{"formula": "polar orthorhombic (Pca21) HfO2 with Sn on 6.25% of the cation sites", "case": "σ = 0, single SQS configuration, Hf30Sn2O64", "xc": "HSE06 on r2SCAN+rVV10 geometries", "remark": "not checked against measurements", "theoretical band-gap energy (counting any defect levels) [eV]": 5.58}
{"formula": "180° domain boundary on (11-20) in wurtzite Zn0.750Mg0.250O", "case": "armchair inversion domain boundary, single random configuration of 240 sites", "xc": "r2SCAN+rVV10", "remark": "not checked against measurements", "DW energy [mJ/m²]": 199, "average Peierls-type barrier for one-step motion of a flat domain wall [mJ/m²]": 120}
{"formula": "monoclinic HfZrO4", "sg": "Pc, no. 7", "case": "phosphorus diffusing interstitially, an ordered alloy, path: the lowest for long-range travel along one line, charge -1", "xc": "PBEsol", "remark": "not checked against measurements", "diffusion barrier [eV]": 0.54}
{"formula": "hydroxylated MgO(111) with 13.1 μ-OH per nm²", "case": "reaction O-H* + Hf(NMe2)4 → O-Hf(NMe2)3* + HNMe2 (first ligand exchange), lateral cell area of 0.91 nm²", "xc": "ωB97M-V//r2SCAN+rVV10", "remark": "not checked against measurements", "pre-reaction adsorption energy, negative when bound [eV]": -1.11, "reaction energy with both reactants and products at infinite separation [eV]": -2.16, "reaction energy at the most stable site found, from separated reactants to separated products [eV]": -2.21, "energy change from separated reactants to products still adsorbed on the surface [eV]": -2.10}
{"formula": "amorphous MoO3 with 4.1 OH per nm² (a model of molybdenum's native oxide)", "case": "reaction O-H* + MoO2(acac)2 → O-MoO(OH)(acac)2* (MoO2(acac)2 = bis(acetylacetonato)dioxomolybdenum), 1.46 nm² cell", "xc": "ωB97M-V//r2SCAN+rVV10", "remark": "not checked against measurements; one patch of a glass that a learned potential made", "reaction energy from the separated reactants to the adsorbed products [eV]": -0.52}
{"formula": "Pmn21-HfO2 (polar orthorhombic) as a freestanding (011) slab 5 cation layers thick", "case": "indexed on a 3.4 × 5.1 × 3.8 Å cell, with 4 H2O taken up on each face per 43 Å² cell, faces named by its polarization as cut", "xc": "one-shot HSE06 on r2SCAN+rVV10 orbitals and geometries", "remark": "not checked against measurements", "total energy of the corresponding bulk phase relative to the bulk m-phase (P21/c) [meV per cation]": 136.2}
{"formula": "c-Si", "case": "complex formed by the hydrogen interstitial and aluminum on a lattice site, charge state 0", "xc": "r2SCAN", "remark": "such values missed their lab check; one k-point can split like atoms by about 0.3 eV; the frozen core may make Si's shifts 10 to 20% too large", "ΔEB(Si 2p) w.r.t. perfect bulk (initial-state approx., 1 atom, 2.3 Å from defect center) [eV]": 0.43, "ΔEB(Si 2p) w.r.t. perfect bulk (initial-state approx., 1 atom, 2.5 Å from defect center) [eV]": -0.47, "Si 2p core-electron binding energy shift ΔCEBE referenced to defect-free bulk (initial-state model, mean of 2 atoms at a distance of 2.8 Å from the defect centre) [eV]": -0.47, "Si 2p core-electron binding energy shift ΔCEBE referenced to defect-free bulk (initial-state model, mean of 2 atoms at a distance of 3.6 Å from the defect centre) [eV]": 0.05, "mean Si 2p BE shift vs. defect-free bulk in the initial-state approximation (2 atoms 3.7 Å from the defect centre, lower-valued of 2 groups at this distance) [eV]": -0.02, "initial-state Si 2p core-level shift (CLS, binding-energy scale) from pristine bulk for one atom in the shell 3.7 Å from the defect center, higher in value of the shell's 2 site classes [eV]": 0.17}
{"formula": "zinc blende AlN with Ca on 8.33% of the cation sites and Ta on 4.17% of the cation sites", "case": "stress-free, one quasi-random Al42Ca4Ta2N48 cell", "xc": "r2SCAN", "remark": "not checked against measurements", "a-axis lattice parameter [Å]": 4.462}
{"formula": "Cu on the Ru sublattice at the Σ7 (321)[-111] symmetric tilt GB of CsCl-ordered RuAl", "case": "Γ = 1/1.00 atoms/nm²", "xc": "r2SCAN", "remark": "not checked against measurements; the host has moments that may be an artifact", "solute-induced change in the work of separation per solute atom in the Rice-Wang model, lowest-energy site on either fracture surface (negative = embrittling) [eV]": -0.23, "change in work of separation per unit area (solute at its most stable site on either fracture surface) [J/m2]": -0.04, "surface binding energy of the solute with respect to a substitutional site in bulk RuAl, most stable site on either fracture surface, negative for binding [eV]": -0.80}
{"formula": "conversion of the ring species cyclo[CH2CH2CH2CH2CH2CH]* to cyclo[CH2CH2CH2CH2CHCH]* with release of H* onto Mo(321)", "xc": "non-spin-polarized r2SCAN+rVV10//rev-vdW-DF2", "remark": "the same calculation in rev-vdW-DF2 missed its lab check; these minima needn't be the lowest", "intrinsic forward barrier from the minimum immediately before the transition state [eV]": 0.125, "reverse activation barrier from the local minimum immediately after the transition state [eV]": 0.235}
{"formula": "methylated amorphous SiO2 with 2.8 Si-CH3/nm² and 1.4 OH/nm² (model of SiOCH)", "case": "reaction O-H* + HBpin → O-B(pin)* + H2 (HBpin = pinacolborane), 10 Pa gas pressure, 1.45 nm² cell", "xc": "transition-state theory on optB88-vdW//r2SCAN+rVV10", "remark": "r2SCAN+rVV10 missed its lab check on sticking probabilities; one patch of a glass that a learned potential made; the slab may have a lower form", "log10(net TOF / s⁻¹) at 150 °C, without competing reactions": -10.3, "log10(net TOF / s⁻¹) at 250 °C, without competing reactions": -8.5, "log10(net TOF / s⁻¹) at 350 °C, without competing reactions": -7.2, "log10(net TOF / s⁻¹) at 450 °C, without competing reactions": -6.3}
{"formula": "gas-phase reaction AsH2(NH2) → AsH + NH3", "xc": "transition-state theory on CCSD(T)//PBE0-D3(BJ)", "remark": "not checked against measurements; the products need a change of spin", "log10 of the high-pressure-limit unimolecular rate constant k∞ in s⁻¹ at 200 °C": -8.6, "log10 of the high-pressure-limit unimolecular rate constant k∞ in s⁻¹ at 300 °C": -4.8, "log10 of the high-pressure-limit unimolecular rate constant k∞ in s⁻¹ at 400 °C": -2.0}
{"formula": "bare Ru(0001)", "case": "reaction Ru(tmm)(CO)3 → C7H5O3Ru* + H* (by C-H scission; Ru(tmm)(CO)3 = tricarbonyl(trimethylenemethane)ruthenium) at a full inhibitor layer of acetylacetone (enol) (bound by Hacac → C5H7O2* + ½ H2; 2.5 per nm²), 1.57 nm² cell", "xc": "optB88-vdW//r2SCAN+rVV10", "remark": "not checked against measurements", "saddle-point energy relative to the isolated reactants [eV]": 1.32, "activation barrier from the adsorbed state [eV]": 2.01, "ΔE‡ shift of the TS level by the inhibitor (inhibited − uninhibited, best site on each) [eV]": 4.04, "reaction energy from the separated reactants to the adsorbed products [eV]": 0.53}
{"formula": "CH2NH_ads → CH2N_ads + H_ads on aluminum-terminated Al3Ti(110)", "xc": "RPBE//rev-vdW-DF2", "remark": "not checked against measurements", "reaction energy with each species adsorbed separately [eV]": -0.25}
{"formula": "cubic W", "sg": "Im-3m, no. 229", "case": "unsupported nanowire of diameter 0.62 nm with its axis along [100], made, temperature 300 K, axial current flow, 6 atoms in the 1D unit cell", "xc": "RPBE on rescaled r2SCAN geometries", "remark": "not checked against measurements; very sensitive to the Fermi level", "conductance in the ballistic limit [G₀]": 5.25, "ballistic electrical conductance divided by cross-section area [×10¹⁵ S/m²]": 1.33, "per-area ballistic conductance ratio (G/A)/(G/A)_bulk": 1.47, "conductivity relative to bulk at the same constant relaxation time": 0.747}
{"formula": "P42/nmc-phase Hf0.5Zr0.5O2 whose cation sites are 18.8% Sb and whose O sites are 4.69% vacant, the vacancies compensating the dopant", "case": "σ = 0, single SQS configuration, Hf13Zr13Sb6O61", "xc": "r2SCAN+rVV10", "remark": "this method missed its lab check; the tetragonal cell is distorted, and is tetragonal only on average", "E − E_Pca2_1 [meV per formula unit]": -7.8}
{"formula": "aqueous cleavage of the B-N bond of B(OH)2-NHBH2 (a cluster model of boron nitride) by water (helped by H3PO4)", "case": "3 additional explicit water molecules, 1 M etchant, associative mechanism", "xc": "r2SCAN-D4/SMD//B3LYP-D4", "remark": "this method missed its lab check; the change with temperature is unreliable", "log10 of the per-bond transition state theory rate in s⁻¹ at 80 °C in 1 M etchant": 1.5, "log10 of the per-bond transition state theory rate in s⁻¹ at 160 °C in 1 M etchant": 1.9}
{"formula": "Si0.5Ge0.5(100)-(2×1) with the dangling bond of each dimer atom saturated by one Cl", "case": "reaction SiH2Cl2 → SiH2Cl* + Cl* (opening one of the surface's Si-Ge bonds), slab cell with a surface area of 1.22 nm²", "xc": "HSE06-D3(BJ)//r2SCAN+rVV10", "remark": "not checked against measurements; one random arrangement of the alloy", "reaction energy from the separated reactants to the adsorbed products [eV]": 1.15}
{"formula": "amorphous InGaZnO4 (cooled at 270 K/ps)", "case": "O atom (neighbours Ga at 1.80 Å (which has 4 O), Ga at 1.85 Å (4 O), In at 2.24 Å (6 O)), defect-free, quenched sample 2, 1 eV broadening, energy scale calibrated to ZnO's measured peak", "xc": "LAK with a full core hole on r2SCAN geometries", "remark": "such values missed their lab check; a learned potential made the glass", "O K-edge XANES onset energy at σ = 0.25 Mb [eV]": 532.40, "O K-edge XAS intensity-weighted average energy (IWAE, 528–548 eV) [eV]": 538.50, "position of the 1st of 2 absorption peaks at the O K edge [eV]": 534.7, "photon energy of O K-edge absorption peak 2 of 2 [eV]": 541.0}
{"formula": "HF-mediated B–N bond scission in the SiBN model cluster B(OH)2-NHSiH3 in water", "case": "3 additional explicit water molecules, 1 M etchant, associative mechanism", "xc": "r2SCAN-D4/SMD//B3LYP-D4", "remark": "this method missed its lab check", "G(product complex) − G(separated reactants) at 25 °C [kJ mol⁻¹]": -5.1}
{"formula": "a-Si3N4 with 4.3 NH2/nm² and 4.3 NH/nm²", "case": "reaction [C5H9O2]* + MoCl5 → Cl* + [C5H9O2]MoCl4 at a full inhibitor layer of pivalic acid (bound by tBuCOOH + NH2* → C5H9O2* + NH3; 3.4 per nm²), less one molecule per cell,, 10 Pa gas pressure, 1.16 nm² cell", "xc": "transition-state theory on rev-vdW-DF2//r2SCAN+rVV10", "remark": "not checked against measurements; its edge-sharing tetrahedra may be unusually reactive; one patch of a glass that a learned potential made; the slab has a lower form; with estimated vibrations", "log10(net TOF / s⁻¹) at 250 °C, without competing reactions": -20.3, "log10(net TOF / s⁻¹) at 400 °C, without competing reactions": -16.3, "log10(net TOF / s⁻¹) at 550 °C, without competing reactions": -13.7}
{"formula": "prereactive complex in the gas-phase abstraction reaction of H atoms with Al(CH3)2Cl forming Al(CH3)2 and HCl", "case": "total electron spin 1/2", "xc": "ωB97X-D3(BJ)", "S_rel (298 K, 1 bar, separated reactants as zero) [J/(mol K)]": -81.0, "bond length d_Al–H of the additional bond between the two reacting species [Å]": 1.59, "Mayer bond order of the extra aluminum–hydrogen bond connecting the two reactant fragments": 0.94, "net charge of the first reactant fragment from Hirshfeld population analysis [e]": 0.17, "net unpaired spin population on the atoms from the first reactant": 0.97}
{"formula": "initially bare Cu(111), after adsorbing 18.2 S per nm²", "case": "0.66 nm² cell", "xc": "r2SCAN+rVV10", "remark": "a rebuilt layer, which a real surface needn't reach", "average Bader charge before modification on lifted surface Cu bonded to 3 added S [e]": -0.02, "mean Bader charge of lifted surface Cu bonded to 3 S from the added atoms, after modification [e]": 0.51, "pre-modification mean bond distance of intact back bonds to Cu for lifted surface Cu coordinated by 3 added S [Å]": 2.516, "average length of the intact Cu–Cu back bonds after surface modification, for a lifted surface Cu bonded to 3 added S [Å]": 2.765}
{"formula": "theta-Al2O3", "case": "complex formed by a missing oxygen atom and a missing aluminum atom, charge 0, spin 1/2, on the Al site with 4 O at a mean 1.77 Å and the O site with 3 Al at a mean 1.83 Å, about Cs symmetry, nucleus: Al with 4 O at 1.73 to 1.80 Å, 3.21 Å from the atom with the most spin", "xc": "HSE06", "remark": "the isotropic part lacks core polarization", "²⁷Al isotropic hyperfine coupling constant [MHz]": -0.40, "²⁷Al dipolar hyperfine coupling b (A∥ = a_iso + 2b) [MHz]": 0.59}